[PET-OMat-S (machine-learned potential)] Cu₂ZnCl₄ [P4̄2m]: compression modulus = 27 GPa
[r²SCAN] MnSi₄ [Im3̄m] (remark: doubtful): formation energy from the elements = 0.19 eV atom⁻¹
[AM05] TiPdS₂ [P6̄m2]: volume per atom = 17.3 A^3/atom
[optB88-vdW] Hf₂TiSiC₄ [P3m1]: formation energy from the elements = -0.31 eV atom⁻¹